Calculated properties

Task: estimate the r²SCAN result for a film, in (010) orientation, of Hf4O (about 14 Å thick, with Ti for the outermost Hf).
Answer: D(E) averaged from about 0.2 eV below to about 0.2 eV above EF 0.537 states/eV per atom, spin polarization P close to the Fermi level 7.49 % and largest local spin magnetic moment μ_spin 1.127 Bohr magnetons

Task: estimate the LDA result for CuZnOS(11-20) (P3m1) (8.3 Å film).
Answer: D(E) averaged from about 0.2 eV below to about 0.2 eV above EF 0.507 states/eV per atom

Task: estimate the r²SCAN+SOC result for Pt4Pd3(100) (Immm) (6.9 Å film).
Answer: D(E) averaged from about 0.2 eV below to about 0.2 eV above EF 1.553 states/eV per atom

Q: What does GGA-PBEsol give for Ir4Cu(101) (I4/m) (6.4 Å film)?
A: The D(E) averaged from about 0.2 eV below to about 0.2 eV above EF is 1.194 states/eV per atom.

Task: estimate the HSE06 result for CuClI(100) (P-1) (12.1 Å film).
Answer: D(E) averaged from about 0.2 eV below to about 0.2 eV above EF 0.569 states/eV per atom

Q: What does HSE06 give for CoFe(110) (Pm-3m) (7.9 Å film)?
A: The D(E) averaged from about 0.2 eV below to about 0.2 eV above EF is 0.241 states/eV per atom, the spin polarization P close to the Fermi level is 24.27 % and the largest local spin magnetic moment μ_spin is 3.362 Bohr magnetons.

Q: What does HSE06 give for Ta4GaGeC2(11-20) (P-6m2) (6.3 Å film)?
A: The D(E) averaged from about 0.2 eV below to about 0.2 eV above EF is 0.333 states/eV per atom.

Task: estimate the r²SCAN+D3(BJ) result for a 2D sheet of Hf3TaSe4Te4 (Cm) (1 layer).
Answer: D(E) averaged from about 0.2 eV below to about 0.2 eV above EF 0.381 states/eV per atom

Q: What does WC give for the (110) surface of AuCu2 (I4/mmm) (4.3 Å film)?
A: The D(E) averaged from about 0.2 eV below to about 0.2 eV above EF is 0.344 states/eV per atom.

Task: estimate the BEEF-vdW result for TaNbMo2(010) (Cmm2) (6.9 Å film).
Answer: D(E) averaged from about 0.2 eV below to about 0.2 eV above EF 1.039 states/eV per atom

Task: estimate the HSE06 result for Pd8Si2P(110) (C2/m) (11.6 Å film).
Answer: D(E) averaged from about 0.2 eV below to about 0.2 eV above EF 0.284 states/eV per atom

Q: What does LDA give for CrNiN2(110) (I-42d) (6.1 Å film)?
A: The D(E) averaged from about 0.2 eV below to about 0.2 eV above EF is 0.628 states/eV per atom and the largest local spin magnetic moment μ_spin is 0.008 Bohr magnetons.